SrCuMnGe2 (space group I-4m2, #119), under uniaxial strain of +1% in the [001] direction by HSE → density of electronic states g(E) within roughly 0.2 eV on either side of the Fermi level 0.225 states/eV per atom, spin polarization around the Fermi energy 25.53 %, max. atomic spin moment m_s 4.263 Bohr magnetons
NbSnS3Se (space group P3m1, #156), lattice fixed to that of NbPtS3Se by optB86b-vdW → density of electronic states g(E) within roughly 0.2 eV on either side of the Fermi level 0.355 states/eV per atom
Zr3VCN3 (space group P4/mmm), on the lattice of Zr3HfCN3 by MS-PBEl → density of electronic states g(E) within roughly 0.2 eV on either side of the Fermi level 0.360 states/eV per atom, spin polarization around the Fermi energy 40.80 %, max. atomic spin moment m_s 1.915 Bohr magnetons
Pd3Al (space group Pm-3m, #221) by MVS → density of electronic states g(E) within roughly 0.2 eV on either side of the Fermi level 0.711 states/eV per atom, average band velocity magnitude at E_F 3.789 10⁵ m/s
SnHfMoS6 (space group P3m1, #156), P = 4 GPa by HSE → density of electronic states g(E) within roughly 0.2 eV on either side of the Fermi level 0.139 states/eV per atom
Mo2Ga2C (space group P6_3/mmc, #194) by DFT-LDA → density of electronic states g(E) within roughly 0.2 eV on either side of the Fermi level 0.418 states/eV per atom
RuPd3Ni2Si3 (space group Amm2, #38) by rVV10 → density of electronic states g(E) within roughly 0.2 eV on either side of the Fermi level 0.497 states/eV per atom
Cu2GeTe3 (space group Imm2), +1% uniaxial strain along [001] by HSE → density of electronic states g(E) within roughly 0.2 eV on either side of the Fermi level 0.067 states/eV per atom
NbWMo2Rh2 (space group Imm2, #44) by HSE → density of electronic states g(E) within roughly 0.2 eV on either side of the Fermi level 0.608 states/eV per atom
Ta2Ti2Cu3 (space group P3m1, #156) by mBEEF → density of electronic states g(E) within roughly 0.2 eV on either side of the Fermi level 1.057 states/eV per atom
Li8Cu (space group I4/mmm, #139) by r2SCAN+D3(BJ) → density of electronic states g(E) within roughly 0.2 eV on either side of the Fermi level 0.427 states/eV per atom
Sn3Sb (space group I-42d) by rVV10 → density of electronic states g(E) within roughly 0.2 eV on either side of the Fermi level 0.499 states/eV per atom
TaHf7 (space group I4/mmm) by r²SCAN (remark: doubtful: the cells may differ in a second way, such as a distortion that only some of them made, so their differences needn't come from the stated change) → density of electronic states g(E) within roughly 0.2 eV on either side of the Fermi level 1.506 states/eV per atom
Sc2MnAlO6 (space group R3, #146) by r²SCAN → density of electronic states g(E) within roughly 0.2 eV on either side of the Fermi level 0.406 states/eV per atom, spin polarization around the Fermi energy 100 %, max. atomic spin moment m_s 3.732 Bohr magnetons
Zn7InN2 (space group P4/mmm, #123) by r²SCAN (remark: doubtful) → density of electronic states g(E) within roughly 0.2 eV on either side of the Fermi level 0.283 states/eV per atom
MnP-type ruthenium monophosphide, P = 4 GPa by DFT-LDA → density of electronic states g(E) within roughly 0.2 eV on either side of the Fermi level 0.551 states/eV per atom